{"formula": "gas-phase dissociative electron attachment e⁻ + GaPhCl2 → GaCl2⁻ + Ph", "xc": "PBE0-D3(BJ)//ωB97X-D3(BJ)", "remark": "not checked against measurements", "thermochemical threshold Eth(0 K) [eV]": 0.57}
{"formula": "monoclinic HfZrO4", "sg": "#7", "case": "La dopant on a Zr site (LaZr), polar orthorhombic phase, Hf and Zr in alternate (001) planes, charge 0, spin 1/2, about C1 symmetry, nucleus: Hf with 7 O at 2.02 to 2.27 Å, 4.02 Å from the atom with the most spin", "xc": "HSE06", "remark": "a lower, rearranged state exists", "integrated spin magnetization in the atom's Voronoi volume [electrons]": 0.007, "atomic p spin population ρp (PAW sphere) [electrons]": 0.002, "d-orbital spin population in the atom's PAW sphere [electrons]": 0.003}
{"formula": "Al2O3 (amorphous, 7.2 surface F per nm²)", "case": "surface Al atom (bonded to F and 4 O, and to F of the adsorbate; 1.8 Å below the adsorbate-free surface's top heavy atom) beside intact adsorbed CHF3, coverage 0.90 per nm²", "xc": "HSE06 ΔSCF on r²SCAN+rVV10 geometries", "remark": "its lab check passed, but had no case like this; one small patch, and a learned potential made the glass; the surface is metastable, as it has a lower form", "XPS chemical shift of Al 2p3/2 from the substrate component [eV]": 0.98}
{"formula": "the reaction CHNH2* → CHNH* + H* on Ru(0001)", "xc": "harmonic transition-state theory on rev-vdW-DF2", "remark": "this method missed its lab check on barriers", "log10 of the rate constant of the forward reaction in s⁻¹ at 200 °C": 4.1, "log10 of the rate constant of the forward reaction in s⁻¹ at 300 °C": 5.7, "log10 of the rate constant of the forward reaction in s⁻¹ at 400 °C": 6.9, "log10 of the backward rate constant in site⁻¹ s⁻¹ at 300 °C and unit coverages": 0.4}